We ran r²SCAN+rVV10 on La₈SiBi₅ (I4̄) and found that its Bi 6s orbital occupancy per atom is 1.6, its band center ε_6s − EF of occupied Bi states is -10.90 eV, its Bi 6p orbital occupancy per atom is 3.6 and its band center ε_6p − EF of occupied Bi states is -2.48 eV.
When Bi₂ZnO₅ (Pbca) is calculated with r2SCAN, the Bi 6s orbital occupancy per atom is 1.4, the occupied Bi 6s band center relative to the valence band maximum is -8.75 eV, the Bi 6p orbital occupancy per atom is 1.2, the occupied Bi 6p band center relative to the valence band maximum is -3.90 eV, the Zn 3d orbital occupancy per atom is 9.9 and the occupied Zn 3d band center relative to the valence band maximum is -4.55 eV.
We ran r²SCAN+rVV10 on Co₂Se₃S (C2/m) and found that its Co 3d orbital occupancy per atom is 7.7, its band center ε_3d − EF of occupied Co states is -1.80 eV, its Se 4p orbital occupancy per atom is 4.3, its band center ε_4p − EF of occupied Se states is -3.48 eV, its S 3p orbital occupancy per atom is 4.4 and its band center ε_3p − EF of occupied S states is -3.75 eV.
We ran r2SCAN on LiBa₃PtO₆ (R3̄c) and found that its Ba 5p orbital occupancy per atom is 5.8, its band center ε_5p − EF of occupied Ba states is -11.22 eV, its Pt 5d orbital occupancy per atom is 7.4, its band center ε_5d − EF of occupied Pt states is -4.30 eV, its O 2p orbital occupancy per atom is 5.2 and its band center ε_2p − EF of occupied O states is -2.29 eV.
We ran r²SCAN+U on RbInUCl6 (P-31c) and found that its Rb 4p orbital occupancy per atom is 6.0, its occupied Rb 4p band center relative to the valence band maximum is -10.04 eV, its In 5s orbital occupancy per atom is 2.0, its occupied In 5s band center relative to the valence band maximum is -1.90 eV, its In 5p orbital occupancy per atom is 0.7 and its U 6d orbital occupancy per atom is 2.1.
We ran r²SCAN+rVV10 on Ag2CO3 (C2/c) and found that its Ag 4d orbital occupancy per atom is 9.9, its occupied Ag 4d band center relative to the valence band maximum is -2.83 eV, its C 2p orbital occupancy per atom is 1.4, its occupied C 2p band center relative to the valence band maximum is -7.60 eV, its O 2p orbital occupancy per atom is 4.8 and its occupied O 2p band center relative to the valence band maximum is -4.88 eV.
We ran r²SCAN+U on YMnTeO₆ (C2/c) and found that its Te 5p orbital occupancy per atom is 1.2, its occupied Te 5p band center relative to the valence band maximum is -6.46 eV, its O 2p orbital occupancy per atom is 5.0 and its occupied O 2p band center relative to the valence band maximum is -3.56 eV.
When VMoPd₄ (Pmmm) is calculated with r2SCAN, the V 3d orbital occupancy per atom is 3.8, the band center ε_3d − EF of occupied V states is -1.73 eV, the Mo 4d orbital occupancy per atom is 5.1, the band center ε_4d − EF of occupied Mo states is -2.73 eV, the Pd 4d orbital occupancy per atom is 9.2 and the band center ε_4d − EF of occupied Pd states is -3.48 eV.
We ran r2SCAN on ReGaSi (P4/nmm) and found that its Re 5d orbital occupancy per atom is 6.3, its occupied Re 5d band center relative to the valence band maximum is -3.06 eV, its Ga 4s orbital occupancy per atom is 1.0, its occupied Ga 4s band center relative to the valence band maximum is -7.15 eV, its Ga 4p orbital occupancy per atom is 2.1 and its occupied Ga 4p band center relative to the valence band maximum is -4.84 eV.
We ran r²SCAN+rVV10 on LaO(NO₃) (Pcca) and found that its O 2p orbital occupancy per atom is 4.5 and its occupied O 2p band center relative to the valence band maximum is -2.67 eV.
We ran r2SCAN on Nb₂FeRuSb₂ (Pm) and found that its Nb 4d orbital occupancy per atom is 4.2, its occupied Nb 4d band center relative to the valence band maximum is -2.26 eV, its Fe 3d orbital occupancy per atom is 7.1, its occupied Fe 3d band center relative to the valence band maximum is -1.42 eV, its Ru 4d orbital occupancy per atom is 7.5 and its occupied Ru 4d band center relative to the valence band maximum is -2.52 eV.
We ran r²SCAN+U on SrCo₂(HAsO₄)(AsO₄)(OH)·H₂O (P2₁/c) and found that its As 4p orbital occupancy per atom is 1.2, its occupied As 4p band center relative to the valence band maximum is -5.48 eV, its O 2p orbital occupancy per atom is 5.1 and its occupied O 2p band center relative to the valence band maximum is -3.53 eV.
We ran r²SCAN+rVV10 on Co₂MnNb₄Se₁₂ (C2/m) and found that its Co 3d orbital occupancy per atom is 7.8, its band center ε_3d − EF of occupied Co states is -1.93 eV, its Mn 3d orbital occupancy per atom is 5.4, its band center ε_3d − EF of occupied Mn states is -3.22 eV, its Nb 4d orbital occupancy per atom is 4.1 and its Se 4p orbital occupancy per atom is 4.3.
When Y₅GeSe₅ (C2/m) is calculated with r²SCAN+rVV10, the Y 4d orbital occupancy per atom is 1.9, the Ge 4s orbital occupancy per atom is 1.3, the band center ε_4s − EF of occupied Ge states is -8.58 eV, the Ge 4p orbital occupancy per atom is 3.3, the band center ε_4p − EF of occupied Ge states is -2.01 eV and the Se 4p orbital occupancy per atom is 4.7.
When LaMg₂Ge₂ (P4/mmm) is calculated with r2SCAN, the La 5d orbital occupancy per atom is 2.4, the band center ε_5d − EF of occupied La states is -2.18 eV, the La 4f orbital occupancy per atom is 0.2, the band center ε_4f − EF of occupied La states is -1.44 eV, the Ge 4s orbital occupancy per atom is 1.5 and the band center ε_4s − EF of occupied Ge states is -8.66 eV.
We ran r²SCAN+rVV10 on Sr3GaSb3 (P21/c) and found that its Ga 4s orbital occupancy per atom is 1.2, its occupied Ga 4s band center relative to the valence band maximum is -7.20 eV, its Ga 4p orbital occupancy per atom is 2.2, its Sb 5s orbital occupancy per atom is 1.7, its occupied Sb 5s band center relative to the valence band maximum is -8.73 eV and its Sb 5p orbital occupancy per atom is 4.4.
When Rb₃Y₃SnS₈ (R3̄m) is calculated with r²SCAN+rVV10, the Rb 4p orbital occupancy per atom is 6.0, the occupied Rb 4p band center relative to the valence band maximum is -10.04 eV, the Y 4d orbital occupancy per atom is 1.7, the Sn 5s orbital occupancy per atom is 1.2, the occupied Sn 5s band center relative to the valence band maximum is -7.19 eV and the Sn 5p orbital occupancy per atom is 1.9.
We ran r2SCAN on CaAlB₁₄ (Imma) and found that its Al 3p orbital occupancy per atom is 1.3, its band center ε_3p − EF of occupied Al states is -9.53 eV, its B 2p orbital occupancy per atom is 2.4 and its band center ε_2p − EF of occupied B states is -6.73 eV.
We ran r²SCAN+rVV10 on C6H12N6O10Zn (P-1) and found that its N 2p orbital occupancy per atom is 2.7, its occupied N 2p band center relative to the valence band maximum is -4.98 eV, its H 1s orbital occupancy per atom is 0.5 and its occupied H 1s band center relative to the valence band maximum is -6.76 eV.
We ran r2SCAN on Zr₁₂TiAl₃ (P4/mmm) and found that its Zr 4d orbital occupancy per atom is 3.1, its band center ε_4d − EF of occupied Zr states is -1.49 eV, its Ti 3d orbital occupancy per atom is 2.7, its band center ε_3d − EF of occupied Ti states is -1.15 eV, its Al 3p orbital occupancy per atom is 2.4 and its band center ε_3p − EF of occupied Al states is -2.25 eV.
We ran r2SCAN on Eu3Pd2Sn2 (Pbcm) and found that its Sn 5s orbital occupancy per atom is 1.3, its band center ε_5s − EF of occupied Sn states is -7.53 eV, its Sn 5p orbital occupancy per atom is 2.9 and its band center ε_5p − EF of occupied Sn states is -2.10 eV.
We ran r²SCAN+rVV10 on RuO4 (P-43n) and found that its Ru 4d orbital occupancy per atom is 5.0, its occupied Ru 4d band center relative to the valence band maximum is -4.94 eV, its O 2p orbital occupancy per atom is 4.5 and its occupied O 2p band center relative to the valence band maximum is -1.76 eV.
When HgPu₂F₇ (P1̄) is calculated with r²SCAN+U, the Hg 5d orbital occupancy per atom is 10, the band center ε_5d − EF of occupied Hg states is -4.23 eV, the Pu 6d orbital occupancy per atom is 1.0, the band center ε_6d − EF of occupied Pu states is -5.85 eV, the Pu 5f orbital occupancy per atom is 4.8 and the band center ε_5f − EF of occupied Pu states is -2.14 eV.
We ran r2SCAN on AgZn₃ (P6₃/mmc) and found that its Ag 4d orbital occupancy per atom is 9.8, its band center ε_4d − EF of occupied Ag states is -5.61 eV, its Zn 3d orbital occupancy per atom is 10 and its band center ε_3d − EF of occupied Zn states is -7.92 eV.
We ran r2SCAN on LaNiRhGaAs (P4/nmm) and found that its La 5d orbital occupancy per atom is 2.1, its band center ε_5d − EF of occupied La states is -2.75 eV, its La 4f orbital occupancy per atom is 0.2, its band center ε_4f − EF of occupied La states is -1.86 eV, its Ni 3d orbital occupancy per atom is 8.9 and its band center ε_3d − EF of occupied Ni states is -1.70 eV.
We ran r²SCAN+U on K2BaUI8 (P2/m) and found that its K 3p orbital occupancy per atom is 6.0, its occupied K 3p band center relative to the valence band maximum is -12.83 eV, its Ba 5p orbital occupancy per atom is 6.0, its occupied Ba 5p band center relative to the valence band maximum is -12.48 eV, its U 6d orbital occupancy per atom is 2.4 and its U 5f orbital occupancy per atom is 2.8.
We ran r2SCAN on Sc₂Re₃Al (P6₃/mmc) and found that its Sc 3d orbital occupancy per atom is 1.8, its band center ε_3d − EF of occupied Sc states is -1.78 eV, its Re 5d orbital occupancy per atom is 6.0, its band center ε_5d − EF of occupied Re states is -2.72 eV, its Al 3p orbital occupancy per atom is 2.4 and its band center ε_3p − EF of occupied Al states is -3.28 eV.
When C17H15NO4S (P-1) is calculated with r²SCAN+rVV10, the C 2p orbital occupancy per atom is 2.8, the occupied C 2p band center relative to the valence band maximum is -4.54 eV, the H 1s orbital occupancy per atom is 0.7, the occupied H 1s band center relative to the valence band maximum is -5.13 eV, the O 2p orbital occupancy per atom is 4.6 and the occupied O 2p band center relative to the valence band maximum is -3.97 eV.
When Ti₂AuZn (Pmmm) is calculated with r2SCAN, the Ti 3d orbital occupancy per atom is 3.0, the band center ε_3d − EF of occupied Ti states is -1.55 eV, the Au 5d orbital occupancy per atom is 9.6, the band center ε_5d − EF of occupied Au states is -5.31 eV, the Zn 3d orbital occupancy per atom is 9.9 and the band center ε_3d − EF of occupied Zn states is -7.26 eV.
When FeNi₅Pt₆ (Cmmm) is calculated with r2SCAN, the Fe 3d orbital occupancy per atom is 6.4, the band center ε_3d − EF of occupied Fe states is -3.84 eV, the Ni 3d orbital occupancy per atom is 8.7, the band center ε_3d − EF of occupied Ni states is -2.07 eV, the Pt 5d orbital occupancy per atom is 9.0 and the band center ε_5d − EF of occupied Pt states is -3.73 eV.
When Pd₁₂Sn₃Sb (P4/mmm) is calculated with r2SCAN, the Pd 4d orbital occupancy per atom is 9.4, the band center ε_4d − EF of occupied Pd states is -3.11 eV, the Sn 5s orbital occupancy per atom is 1.4, the band center ε_5s − EF of occupied Sn states is -7.90 eV, the Sn 5p orbital occupancy per atom is 2.4 and the band center ε_5p − EF of occupied Sn states is -4.56 eV.
We ran r2SCAN on Rh₄Zn₅Ge (C2/m) and found that its Rh 4d orbital occupancy per atom is 8.7, its band center ε_4d − EF of occupied Rh states is -2.50 eV, its Zn 3d orbital occupancy per atom is 10, its band center ε_3d − EF of occupied Zn states is -7.41 eV, its Ge 4s orbital occupancy per atom is 1.4 and its band center ε_4s − EF of occupied Ge states is -9.87 eV.